DFT results

Formula	Space group	System	Functional	Result
Ca4BiPO	I4mm, no. 107	-	r2SCAN	largest longitudinal e 0.56 C/m²; largest longitudinal d 6.7 pC/N; largest shear d 6.8 pC/N; size of hydrostatic d 3.7 pC/N; largest longitudinal g 51.3 mV m/N; largest thickness coupling k2 2.5 %
Bi2WO6 (bismuth tungstate)	Aea2, no. 41	W 4f7/2 photoelectron line	HSE06	binding energy from the valence band top 32.77 eV